First-principles data

SiH2OC(CF3)(CHC(CF3)(O)) adsorbed on the Ir (111) facet | rev-vdW-DF2 (remark: a pose with a barely broken bond is lower; some starts fell apart, so it may be short-lived) | shortest O-Ir distance (adsorbate O, surface Ir): 2.03 Å | shortest C-Ir distance (adsorbate C, surface Ir): 2.15 Å | shortest Si-Ir distance (adsorbate Si, surface Ir): 2.35 Å | longest O-C bond length in the adsorbate: 1.38 Å | max. C-C bond length (adsorbate): 1.54 Å | length of the O–Si bond in the adsorbed state: 1.69 Å